We ran DFT (r2SCAN) on Ge on Si's site in 3C-SiC (F-43m) (in its lowest form at each charge) (remark: not checked against measurements) and found that its isotropic principal value of the elastic dipole (positive if it expands the crystal) (charge 0) is 4.2 eV. When an Au-on-Al substitution (AuAl) in beta-AlNi is calculated with RPBE (remark: not checked against measurements), the isotropic principal value of the elastic dipole (positive if it expands the crystal) is 4.8 eV. We ran DFT (r2SCAN) on S on a lattice site (SSi) in Si-I (in its lowest form at each charge) and found that its isotropic principal value of the elastic dipole (positive if it expands the crystal) (charge 0) is -0.7 eV.